Simulation summary

antipolar o-HfO2 (100) film (Pbca, freestanding, 6 cation layers thick), indexed on a 10.0 × 5.2 × 5.0 Å cell, in-plane lattice relaxed, with areas as cut, bare by r2SCAN+rVV10 (remark: not checked against measurements; the k-mesh can miss a band edge) => E_vac − E_CBM(bulk) averaged over both faces 3.14 eV